Simulation summary

Q: What does r2SCAN give for Bi3BrO4 in No. 123?
A: The high-frequency dielectric constant ε∞ (r2SCAN) is 6.05.

Task: estimate the PET-OMat result for BMnO3 in No. 15.
Answer: temperature derivative of pressure at constant volume and 300 K from a machine-learned interatomic potential 3.02 MPa/K

Task: estimate the r2SCAN+rVV10 result for BCNa in No. 194.
Answer: net spin moment 0.00 μB/atom

Q: What does HSE06 give for cesium hafnium iodide in No. 225?
A: The formation energy from the elements is -1.42 eV per atom.